Simulation summary

At the r2SCAN level, Nb₂GaScO₈ (P1̄) (+4.5% equibiaxial strain in (010), other strain components zero) shows an average nearest-neighbour interatomic distance of 1.975 Å, a smallest first-neighbour distance of gallium of 2.025 Å and a largest Ga–ligand distance in the first coordination shell of 2.166 Å.